Computed values

Q: What does ωB97M-V//ωB97X-D3(BJ) give for the gas-phase H-loss channel [AlH3(OH2)]⁺ → [AlH2(OH2)]⁺ + H (remark: not checked against measurements)?
A: The dissociation energy at 0 K is 0.22 eV.

Task: estimate the optB88-vdW//rev-vdW-DF2 result for the elementary step CH2CCHCH* → CH2CCHC* + H* on the Si-terminated (011) surface of PtSi (axes b < a < c) (remark: not checked against measurements).
Answer: reaction energy (each species adsorbed separately) 1.20 eV